First-principles data

Task: estimate the GGA-PBE result for the Fe2PtNi9(0001) surface (space group #164) (12.4 Å slab).
Answer: electronic DOS in a window of about ±0.2 eV centered on the Fermi energy 1.130 states/eV per atom, electron spin polarization in an energy window around EF -69.56 % and maximum atom-resolved spin moment 3.075 Bohr magnetons

Q: What does vdW-DF-C09 give for NiCu (space group C2/m)?
A: The electronic DOS in a window of about ±0.2 eV centered on the Fermi energy is 1.096 states/eV per atom, the average Fermi velocity is 2.309 10⁵ m/s and the maximum atom-resolved spin moment is 0.044 Bohr magnetons.